trigonal S2Te2WZr (space group P3m1) | r2SCAN+rVV10 | mean atomic volume: 23.9 Å3/atom
tetragonal CPbSn2 (space group I-42d) | SG4 | mean density of states in a window of roughly ±0.4 eV centred on E_F: 0.266 states/eV per atom
hexagonal Ag2PtZn (space group P-6m2), on the lattice of PtAuAg2 | hybrid DFT (HSE06) | theoretical bandgap: 0.00 eV
rhombohedral Ag3Na3Sb2 (space group R-3m) | DD-RSH-CAM | theoretical direct band gap: 1.087 eV
trigonal Al6C6Ca2Mg (space group P-31m) | DFT (PBEsol) (remark: doubtful) | directional harmonic mean hole mass ⟨1/m_h*⟩⁻¹: 0.493 mₑ
monoclinic CaCd4Se6Sr (space group C2) | DFT (r2SCAN) (remark: doubtful) | directional harmonic mean hole mass ⟨1/m_h*⟩⁻¹: 0.493 mₑ
orthorhombic CaCrOSe (space group Pmn2_1) | HISS | mean atomic volume: 19.4 Å3/atom
trigonal Se4Sn2TaTe2 (space group P3m1) | BEEF-vdW | mean atomic volume: 29.2 Å3/atom